Computed values

When thermal atomic layer deposition of Mo on Mo(110) from MoO$_{2}$F$_{2}$ and CO, with MoO$_{2}$F$_{2}$ dosed first (doses: 10 Pa for 2 s then 100 Pa for 10 s, with 5 s purges) is calculated with a mean-field microkinetic model on RPBE//rev-vdW-DF2 (worse than guessing on published processes) (remark: this model missed its lab check; saturation is unsure, as dense layers rebuild the surface; no growth of Mo; that may be false, as this functional puts deposition too far uphill; not yet steady), the net Mo growth per cycle (300 °C) is 0.0094 atoms/nm². We ran a mean-field microkinetic model on rev-vdW-DF2 (worse than guessing on published processes) on thermal ALD of MoSi2 on Si-terminated tetragonal MoSi2(112) from Mo(N(CH3)2)4, then SiH3CH3 (doses: 10 Pa for 2 s then 100 Pa for 10 s, with 5 s purges) (remark: this model missed its lab check; growth from the precursor alone may be false; the model has no sink for the precursor's carbon, so any that stays limits growth; saturation is unsure, as dense layers rebuild the surface; no growth of MoSi2, with solid C favoured; that may be false, as this functional puts deposition too far uphill) and found that its net Mo growth per cycle (200 °C) is 0.00 atoms/nm², its net Si growth per cycle (200 °C) is 0.00 atoms/nm², its net Mo growth per cycle (300 °C) is 0.00 atoms/nm², its net Si growth per cycle (300 °C) is 0.00 atoms/nm², its net Mo growth per cycle (400 °C) is 0.00 atoms/nm² and its net Si growth per cycle (400 °C) is 0.00 atoms/nm². We ran a mean-field microkinetic model on r2SCAN+rVV10//rev-vdW-DF2 (worse than guessing on published processes) on thermal ALD of Mo3Si on Si-terminated Mo3Si(110) from MoF5, then SiHCl3, then H2 (doses: 10 Pa for 2 s then 100 Pa for 10 s then 100 Pa for 10 s, with 5 s purges) (remark: this model missed its lab check; growth from the precursor alone may be false; some by-products' volatility is assumed; saturation is unsure, as dense layers rebuild the surface; self-limited growth, off the film's composition; the amount may depend on the film's assumed reach) and found that its net Mo growth per cycle (300 °C) is 6.1 atoms/nm², its net Si growth per cycle (300 °C) is 12 atoms/nm², its net Mo growth per cycle (400 °C) is 5.3 atoms/nm² and its net Si growth per cycle (400 °C) is 10 atoms/nm².